According to TASK, an O vacancy near the interface of SiO2 on Si3N4 (4.1 Å into the amorphous SiO2 from interface 2, at a site bonded to 2 Si) (remark: one site in one model; a metastable level in HSE06; not converged with the cell's size; the same calculation in HSE06 missed its lab check) has a thermodynamic charge-state transition energy (0/-1) measured from the valence band top of amorphous Si3N4 of 1.58 eV.